rock-salt CaO with 2 Sr for Ca in 16 formula units (one quasi-random cell, stress-free) was studied in HSE06 on r2SCAN+rVV10 geometries (remark: not checked against measurements), where its energy relative to 0.875 rock-salt CaO + 0.125 rock-salt SrO equals 30.5 meV per formula unit.